Computed values

We ran DFT-r2SCAN on LaNiPtAl [R3m] (remark: metallic, and in good metals electrons carry most of the heat) and found that its κel at 300 K from the Wiedemann–Franz relation is 35 W/(m K), its Pugh's ratio B/G is 3.07, its compressional wave velocity is 3.98 km s⁻¹, its vt is 1.89 km s⁻¹, its average sound velocity is 2.13 km s⁻¹, its Debye temperature θD is 234 K and its minimum lattice thermal conductivity is 0.59 W/(m K).
We ran r2SCAN+SOC on cubic Fe4MnTa [F-43m, #216] and found that its magnetic polarization J (spin only) is 1.79 T.